formula, symmetry, system, functional, remark, surface energy [J/m2]
Ti5Te8, C2/m, (11-1) slab, r2SCAN meta-GGA, -, 0.27
KSrTa2O6, P4/mmm, (210) slab, GGA-PBEsol, -, 1.29
Zr4PdSi, P4/mcc, (211) slab, r2SCAN meta-GGA, -, 1.83
ordered Hf0.5Zr0.5Zn, Fm-3m, (211) slab, r2SCAN meta-GGA, -, 1.97
Hg7In32TcSe24, P1, (110) slab, r²SCAN+rVV10, perhaps lowered by a distortion, 0.42
Ag3GeO4, P-43n, (100) slab, r2SCAN meta-GGA, -, 0.60
NdMgGa, P-62m, (0001) slab, r2SCAN meta-GGA, -, 1.27
In8Rh(PF6)7F6, P1, (10-1) surface, r2SCAN meta-GGA, perhaps lowered by a distortion, 0.12
KBiP2S6, P21, (10-1) surface, r²SCAN+rVV10, -, 0.27
BaAgP, P63/mmc, (10-11) surface, r2SCAN meta-GGA, -, 0.71
RbMo3S3, P63/m, (21-30) surface, r2SCAN meta-GGA, -, 0.27
AgCuCdSnSe4, I-4, (114) slab, r²SCAN+rVV10, -, 0.57
ordered BiTe0.5S2.5, P21/m, (100) slab, r²SCAN+rVV10, -, 0.23
sulvanite (Cu3VS4), -, (100) slab, r2SCAN meta-GGA, -, 0.56
ZrGa2, Cmmm, (110) slab, r2SCAN meta-GGA, -, 1.59
BiOS, Cmce, (401) surface, r²SCAN+rVV10, -, 0.51